Calculated properties

A Bi-on-Zn substitution (site 1 of 3) in tetragonal ordered Mg<sub>0.125</sub>Cd<sub>0.125</sub>Zn<sub>0.75</sub>S [P-42m] (1/12 substitution) was studied in GGA-PBEsol, where its substitution energy E<sub>sub</sub> equals 3.16 eV. Within r²SCAN, a Cr-on-Ca substitution (11-fold site) in orthorhombic Ca<sub>3</sub>SiO [Imma] (1/18 substitution) is found to have a substitution energy E<sub>sub</sub> of 2.41 eV. A P-on-Se substitution (site 1 of 2) in orthorhombic ordered HgS<sub>0.25</sub>Se<sub>0.75</sub> [Pmm2] (1/12 substitution) was studied in PET-OMAD-S (machine-learned potential), where its substitution energy E<sub>sub</sub> equals 1.04 eV. Eu substituting for La in delafossite LaCuO2 [R-3m] (1 in 8) was studied in r²SCAN, where its substitution energy E<sub>sub</sub> equals 1.33 eV. Within r²SCAN, Zn substituting for Fe in KLaFe2O6 [P4/mmm] (1 in 8) is found to have a substitution energy E<sub>sub</sub> of 1.25 eV. An As-on-Se substitution (6-fold site) in rhombohedral Sc<sub>2</sub>Se<sub>3</sub> (scandium(III) selenide) [R-3m] (1/21 substitution) was studied in r²SCAN (remark: doubtful: it includes the strain energy of another functional's geometry), where its substitution energy E<sub>sub</sub> equals 2.07 eV. Within r²SCAN, a Pb-on-Ba substitution in double perovskite Ba<sub>2</sub>ZnReO<sub>6</sub> (1/8 substitution) is found to have a substitution energy E<sub>sub</sub> of 4.65 eV. Within r²SCAN, a Ge-on-P substitution (site 3 of 4) in rhombohedral InAl<sub>6</sub>P<sub>4</sub>As<sub>3</sub> [R3m] (1/12 substitution) is found to have a substitution energy E<sub>sub</sub> of 2.25 eV.